DFT results

crystal; system; method; Si-O distance at the transition state (a bond that the reaction forms) [Å]; Si-H distance at the transition state (a bond that the reaction forms) [Å]; scissile O–H bond length in the transition structure [angstrom]; TS bond distance of the Si–Si bond cleaved in the reaction [angstrom]; TS imaginary frequency (lower bound) [1/cm]
Si(111), with one H on each top Si atom; etch step (*Si)3SiCl + H2O(g) → (*Si)2SiCl(OH) + *SiH (H2O breaking the Si-Si back bond), 1.15 nm² cell; r2SCAN+rVV10; 1.77; 1.74; 1.20; 3.00; 1022